MnRu2Sn(110) slab (Fm-3m), 8.7 Å thick by r²SCAN (remark: not the ground state) -> density of states within about 0.2 eV of the Fermi energy 0.849 states/eV per atom, electron spin polarization in an energy window around E_F 51.73 %, highest spin moment of any atom 4.000 μ_B
YSc2WHf3N8 (C2/m) by MACE-MPA-0 (machine-learned potential) -> formation enthalpy -1.6 eV atom⁻¹
ordered InP0.375As0.625 (R3m), neutral As antisite on the P site (AsP) (site 2 of 3), supercell size: 48 atoms, reference: pure elements by DFT-LDA (remark: doubtful: it includes the strain energy of another functional's geometry) -> E_form -0.1 eV
In6P4AsSb (C2), neutral P vacancy (VP) (site 4 of 4), supercell of 36 atoms by DFT-LDA -> theoretical HOMO-LUMO gap 0.000 eV
PtAg3Zn4(110) slab (P4/mmm), 10.2 Å thick by r²SCAN -> γ_surf 1.2 J m⁻²
TaHf2S4TeSe (Cm) by rVV10 -> density of states within about 0.4 eV of the Fermi energy 0.510 states/eV per atom, excess enthalpy over a mechanical mixture of Cm TaHf2S4Se2 and Cm TaHf2S4Te2 0.134 meV atom⁻¹
Ga2Te5 (digallium pentatelluride) (I4/m), (101) slab, 15.4 Å thick by HSE -> ionization potential 5.6 eV
Hf2Mo4CN5 (C2), neutral N vacancy (VN) (site 2 of 3), supercell of 36 atoms by GGA-PBEsol -> density of states within about 0.4 eV of the Fermi energy 0.387 states/eV per atom
CdZn3S2Se2 (Cm), Au substituting for Cd, 1 in 4 by r2SCAN+rVV10+SOC (remark: doubtful: it includes the strain energy of another functional's geometry) -> substitution energy 2.6 eV
NbPd6Zn (P4/mmm) by HISS -> density of states within about 0.4 eV of the Fermi energy 0.193 states/eV per atom
Ga2SeS, N substituting for S in a sheet, 1 in 8 by r²SCAN -> electron affinity 5.5 eV
ZnCdHgS3 (Cc) by rev-vdW-DF2 (remark: doubtful: it includes the strain energy of another functional's geometry) -> excess enthalpy over a mechanical mixture of Cmc21 Cd2HgS3 and Cmc21 Zn2HgS3 1.226 meV atom⁻¹